Task: estimate the PBEsol result for Cs2MgSiTeSe3 (space group No. 8).
Answer: formation energy -0.93 eV/atom

Task: estimate the SevenNet-l3i5 (machine-learned potential) result for Rh2Ni2WNb (space group No. 44).
Answer: formation energy -0.14 eV/atom

Q: What does MACE-MPA-0 (machine-learned potential) give for SnPt4U (space group No. 216) (remark: without LO-TO splitting)?
A: The maximum zone-center phonon frequency (no LO-TO splitting) is 222 cm-1.

Q: What does GAM give for C16H10ZnN4O2 (space group No. 2) (ε_[100] = +2.4%, uniaxial) (remark: doubtful)?
A: The directionally averaged hole effective mass (harmonic mean) is 3.851 m_0.

Q: What does r²SCAN give for PdV2Ta6 (space group No. 71) (ε_[010] = +1.5%, uniaxial)?
A: The mean atomic volume is 16.7 Å³/atom.

Q: What does r²SCAN+rVV10 give for RuInO3 (space group No. 62)?
A: The net magnetization is 0.20 μB/atom.

Q: What does HSE06 give for beta-RuTa (remark: doubtful: it includes the strain energy of another functional's geometry)?
A: The formation energy is -0.40 eV/atom.

Task: estimate the r²SCAN result for NiMn4Ta5 (space group No. 123) (biaxially strained by +1% in the (001) plane).
Answer: electronic DOS in a window of about ±0.2 eV centered on the Fermi energy 0.587 states/eV per atom, strain energy per atom 3.364 meV atom⁻¹ and ⟨σ∥⟩ (tension positive) 3.964 GPa

Task: estimate the PBEsol result for Sn2TiWSe8 (space group No. 12) (biaxially strained by -0.5% in the (001) plane).
Answer: strain energy per atom 0.283 meV atom⁻¹ and ⟨σ∥⟩ (tension positive) -0.316 GPa

Task: estimate the EAM (force field) result for Co3Ta4 (space group No. 191).
Answer: C44 20.41 GPa, Poisson's ratio νH in the Hill approximation 0.369, longitudinal sound speed in the polycrystalline material 3.873 km s⁻¹, S-wave velocity of the polycrystalline material 1.766 km s⁻¹ and Debye temperature ΘD from the average sound velocity 240.2 K

Q: What does HSE06 give for Al3GaP2As2 (space group No. 38) (biaxially strained by -1.6% in the (010) plane)?
A: The computed electronic band gap is 1.79 eV.

Task: estimate the r²SCAN result for InNiTlF6 (space group No. 149).
Answer: C44 13.89 GPa, largest single-site spin moment (m_max) 1.756 Bohr magnetons, Poisson's ratio νH in the Hill approximation 0.349, longitudinal sound speed in the polycrystalline material 3.320 km s⁻¹, S-wave velocity of the polycrystalline material 1.600 km s⁻¹ and Debye temperature ΘD from the average sound velocity 207.5 K

Task: estimate the HSE06 result for Ag2GeSiTe4 (space group Fmm2) (-1% uniaxial strain along [001]).
Answer: computed electronic band gap 0.55 eV

Q: What does PBEsol give for Ag2SiS3 (space group Cmc21)?
A: The mean atomic volume is 20.5 Å³/atom.

Q: What does r²SCAN give for KAgPbSe2 (space group P2/c)?
A: The conduction-band effective mass is 0.56 m_0.

Q: What does SevenNet-0 (machine-learned potential) give for BaNa4Y4 (space group I4/mmm)?
A: The formation energy is 0.31 eV/atom.

Task: estimate the TM result for Al6Mn (space group No. 63) (ε_[001] = -2.25%, uniaxial).
Answer: electronic DOS in a window of about ±0.4 eV centered on the Fermi energy 0.350 states/eV per atom, strain energy per atom 4.232 meV atom⁻¹ and uniaxial stress (tension positive) -4.028 GPa

Q: What does HSE06 give for Zr3B2 (space group No. 127)?
A: The electronic DOS in a window of about ±0.2 eV centered on the Fermi energy is 0.797 states/eV per atom.

Q: What does PBEsol give for Ru4VTi3 (space group No. 123)?
A: The mean atomic volume is 13.9 Å³/atom.

Task: estimate the optB86b-vdW result for Ir2YGe2 (space group No. 129).
Answer: electronic DOS in a window of about ±0.2 eV centered on the Fermi energy 0.450 states/eV per atom

Task: estimate the PBEsol+D3 result for SnBr3 (space group No. 148).
Answer: mean atomic volume 35.7 Å³/atom

Q: What does PBEsol+D3(BJ) give for MgZnS2 (space group P3m1)?
A: The directionally averaged hole effective mass (harmonic mean) is 0.518 m_0.

Task: estimate the r²SCAN result for AgCuTiF8 (space group No. 156) (under an applied pressure of 4 GPa).
Answer: relative change in volume ΔV/V0 -3.817 %

Task: estimate the HSE06 result for NbCoMnSi2 (space group No. 119) (remark: not the ground state).
Answer: computed electronic band gap 0.00 eV

Q: What does PBEsol+SOC give for IrErSi3 (space group No. 107) (ε_[001] = -0.8%, uniaxial)?
A: The electronic DOS in a window of about ±0.2 eV centered on the Fermi energy is 1.342 states/eV per atom, the largest single-site spin moment (m_max) is 2.354 Bohr magnetons and the maximum absolute local orbital moment is 3.598 Bohr magnetons.

Task: estimate the PBEsol result for Ga4ScLuLa2 (space group No. 123).
Answer: mean atomic volume 22.2 Å³/atom

Task: estimate the PBEsol result for Sn2ReMnNd2 (space group No. 115) (remark: doubtful).
Answer: electronic DOS in a window of about ±0.2 eV centered on the Fermi energy 2.381 states/eV per atom, spin polarisation of the electronic states near the Fermi level 67.07 % and largest single-site spin moment (m_max) 3.120 Bohr magnetons

Q: What does LDA+SOC give for Zn3FeZr2 (space group No. 194)?
A: The electronic DOS in a window of about ±0.4 eV centered on the Fermi energy is 0.984 states/eV per atom and the maximum absolute local orbital moment is 0.032 Bohr magnetons.

Q: What does r²SCAN give for Sr2Cu2O5 (space group Pbam) (+1.2% uniaxial strain along [100])?
A: The distance from Cu to its farthest first-shell neighbor is 2.098 angstrom and the avg. transverse strain εT is -0.310 %.

Task: estimate the MACE-MPA-0 (machine-learned potential) result for Hg2Zn3MgS6 (space group No. 1).
Answer: frequency of the lowest Γ-point optical mode (negative values denote imaginary frequencies) 37.30 cm-1

Task: estimate the SevenNet-0 (machine-learned potential) result for NaAgSe (space group Cmme) (remark: doubtful: it relaxed to a cell whose proportions differ from the given one's by over 8%).
Answer: frequency of the lowest Γ-point optical mode (negative values denote imaginary frequencies) 24.48 cm-1

Q: What does LAK give for Sc2GeTe (space group No. 156) (remark: doubtful: it includes the strain energy of another functional's geometry)?
A: The formation energy is -0.87 eV/atom.